First-principles data

Formula; System; Theory; Remark; Binding energy with an adjacent iridium vacancy, positive when binding is favorable [eV]; Barrier to jump into a neighbouring Ir vacancy [eV]
Rh at an Ir site in a-Ir45Ta55; mean value over the sites sampled; RPBE on r2SCAN geometries; "not checked against measurements; a learned potential made the glass; only 2 sites gave a value; sites were chosen for an easy hop of the host's atom"; -0.05; 0.83